{"formula": "C14H14N2NiO5S2", "sg": "P-1, triclinic", "xc": "r²SCAN+rVV10", "elastic constant (C45) [GPa]": -2.7, "elastic constant (C46) [GPa]": 0.1, "elastic constant (C56) [GPa]": 0.9}